At the DFT-PBEsol level, CuCo5Ni2 (Cmmm, orthorhombic) (fixed Pt2Co5Cu cell) shows a mean nearest-neighbour (NN) spacing of 2.511 Å and a mean distance d_avg of the 12 nearest atoms from the Ni site of 2.556 Å.

According to DFT-PBEsol, NbVO4 (Cmm2, orthorhombic) (120° spiral magnetic order) has a mean nearest-neighbour (NN) spacing of 1.954 Å.

At the DFT-r2SCAN level, ordered ZnGa1.5Al0.5O4 (R-3m, rhombohedral) (applied [1-100]–[0001] shear of +1.8%) shows a mean nearest-neighbour (NN) spacing of 1.948 Å, a minimum first-shell distance around Ga of 1.975 Å and a longest Ga–neighbour distance in the first coordination sphere of 2.004 Å.

At the DFT-PBEsol level, LiEuBi (P63/mmc) (on the lattice of LiBaBi) shows a mean nearest-neighbour (NN) spacing of 3.130 Å and a mean distance d_avg of the 12 nearest atoms from the Eu site of 3.647 Å.

According to DFT-r2SCAN, AlHf4C3 (P63/mmc, hexagonal) (+1% biaxial strain in (11-20), no Poisson relaxation) has a mean nearest-neighbour (NN) spacing of 2.357 Å, a minimum first-shell distance around C of 2.228 Å and a longest C–neighbour distance in the first coordination sphere of 2.401 Å.

At the DFT-r2SCAN level, AgGaTe2 (Amm2) (on the lattice of AgAlTe2) shows a mean nearest-neighbour (NN) spacing of 2.662 Å and a mean distance d_avg of the 4 nearest atoms from the Ga site of 2.704 Å.

According to DFT-PBEsol, Co3NiAl6 (Amm2) (on the lattice of Ru3NiAl6) has a mean nearest-neighbour (NN) spacing of 2.503 Å and a mean distance d_avg of the 14 nearest atoms from the Co site of 2.746 Å.

At the DFT-PBEsol level, Sr2CaNP (Imma) (on the lattice of Sr2CaNAs) shows a mean nearest-neighbour (NN) spacing of 2.574 Å and a mean distance d_avg of the 11 nearest atoms from the P site of 3.440 Å.

At the DFT-r2SCAN level, VTiN2 (C2/m, monoclinic) (+1.5% [001] uniaxial strain, lateral dimensions fixed) shows a mean nearest-neighbour (NN) spacing of 2.031 Å, a minimum first-shell distance around Ti of 2.028 Å and a longest Ti–neighbour distance in the first coordination sphere of 2.174 Å.

At the DFT-r2SCAN level, Ga8CoLa2 (P4/mmm, tetragonal) (+2% [100] uniaxial strain, lateral dimensions fixed) shows a mean nearest-neighbour (NN) spacing of 2.823 Å, a minimum first-shell distance around La of 3.093 Å and a longest La–neighbour distance in the first coordination sphere of 3.459 Å.

According to DFT-PBEsol, TiMnFe4 (F-43m) (+2.25% shear strain between [001] and [110]) has a mean nearest-neighbour (NN) spacing of 2.441 Å, a minimum first-shell distance around Mn of 2.707 Å and a longest Mn–neighbour distance in the first coordination sphere of 2.884 Å.

According to DFT-r2SCAN, Al2In2NAs3 (Pmm2, orthorhombic) (fixed In2Al2NP3 cell) has a mean nearest-neighbour (NN) spacing of 2.197 Å and a mean distance d_avg of the 4 nearest atoms from the As site of 2.467 Å.

At the DFT-r2SCAN level, Cu4O3 (I41/amd, tetragonal) (+1.5% [100] uniaxial strain, lateral dimensions fixed) shows a mean nearest-neighbour (NN) spacing of 1.865 Å, a minimum first-shell distance around Cu of 1.830 Å and a longest Cu–neighbour distance in the first coordination sphere of 1.995 Å.

At the DFT-r2SCAN level, Zn2LaSrSi2 (P-3m1, trigonal) (+2.25% biaxial strain in (0001), no Poisson relaxation) shows a mean nearest-neighbour (NN) spacing of 2.781 Å, a minimum first-shell distance around Zn of 2.500 Å and a longest Zn–neighbour distance in the first coordination sphere of 2.500 Å.

At the DFT-PBEsol level, Ni6PdPt2Ru3 (Pmm2, orthorhombic) (fixed Fe3Pt2PdNi6 cell) shows a mean nearest-neighbour (NN) spacing of 2.520 Å and a mean distance d_avg of the 12 nearest atoms from the Ru site of 2.562 Å.

According to DFT-PBEsol, Au5Co (Cmmm) (on the lattice of Ir5Co) has a mean nearest-neighbour (NN) spacing of 2.633 Å and a mean distance d_avg of the 12 nearest atoms from the Au site of 2.677 Å.

At the DFT-PBEsol level, UPd5Al2 (I4/mmm) (+2.25% biaxial strain in the (110) plane, other dimensions held) shows a mean nearest-neighbour (NN) spacing of 2.678 Å, a minimum first-shell distance around Pd of 2.598 Å and a longest Pd–neighbour distance in the first coordination sphere of 3.208 Å.

At the r2SCAN+D3(BJ) level, Ti3PtS8 (P-3m1) (on the lattice of Hf3PtS8) shows a mean nearest-neighbour (NN) spacing of 2.451 Å and a mean distance d_avg of the 6 nearest atoms from the Ti site of 2.468 Å.

According to DFT-PBEsol, Sn2InCu6 (C2/m, monoclinic) (fixed Au6InSn2 cell) has a mean nearest-neighbour (NN) spacing of 2.567 Å and a mean distance between the Cu site and its first-shell neighbors of 2.846 Å.

At the DFT-r2SCAN level, Ga3AgBa (I4mm, tetragonal) (applied [001]–[100] shear of +3.38%) shows a mean nearest-neighbour (NN) spacing of 2.817 Å and a minimum first-shell distance around Ga of 2.655 Å.

At the DFT-HSE06 level, La2MgGeO6 (R-3, rhombohedral) (-3% biaxial strain in (0001), no Poisson relaxation) shows a mean nearest-neighbour (NN) spacing of 1.979 Å, a minimum first-shell distance around La of 2.401 Å and a longest La–neighbour distance in the first coordination sphere of 2.401 Å.

At the DFT-PBEsol level, Mn2PbCl6 (P-31m, trigonal) (+2% [0001] uniaxial strain, lateral dimensions fixed) shows a mean nearest-neighbour (NN) spacing of 2.547 Å, a minimum first-shell distance around Mn of 2.502 Å and a longest Mn–neighbour distance in the first coordination sphere of 2.502 Å.

According to DFT-PBEsol, Co2Ru3 (I4/mmm, tetragonal) (+2.4% [001] uniaxial strain, lateral dimensions fixed) has a mean nearest-neighbour (NN) spacing of 2.541 Å, a minimum first-shell distance around Co of 2.468 Å and a longest Co–neighbour distance in the first coordination sphere of 2.615 Å.

According to DFT-HSE06, 2H-AlAgO2 (applied [0001]–[11-20] shear of +6.75%) has a mean nearest-neighbour (NN) spacing of 1.966 Å, a minimum first-shell distance around O of 1.920 Å and a longest O–neighbour distance in the first coordination sphere of 2.105 Å.